Simulation summary

Formula & Symmetry & Case & experiment & Functional & Computed minimum direct band gap [eV] \\
\hline
LiVSe2 (lithium vanadium selenide) & R3m & (11-20) slab, slab thickness = 16.8 Å & - & HSE06 & 0.887 \\
Tl2ZrSe3 (thallium zirconium selenide) & P2_1/m & - & - & HSE03 & 0.990 \\
half-Heusler LiZnAs & F-43m & (110) surface, 12.5 Å film & bulk LiZnAs (F-43m): band gap 1.51 eV & HISS+SOC & 1.883 \\
AlIn4P4Sb & Imm2 & - & - & r²SCAN+D4+SOC & 0.611 \\
PbLi2GeSe4 & I-42m & - & - & optB86b-vdW & 1.679 \\
Al3GaN2P2 & P3m1 & (11-20) slab, slab thickness = 3.5 Å & - & HSE06 & 3.625 \\
KCuSe (potassium copper selenide) & P6_3/mmc & (11-20) slab, slab thickness = 8.2 Å & - & TASK & 2.589 \\
TlBa2PCl2 & P-6m2 & - & - & PBE0@PBE & 2.039 \\
AuInTe2 & Pccm & sheet, 1 layer & - & r²SCAN+D3(BJ) & 2.234 \\
ordered PtS1.5Se0.5 & C2/m & - & - & rev-vdW-DF2 & 0.938 \\
AlBAs2 & R3m & - & - & PBEsol & 0.538 \\
MgBe2P2 (magnesium beryllium phosphide) & P-3m1 & (11-20) slab, slab thickness = 10.9 Å & - & HSE06 & 1.802 \\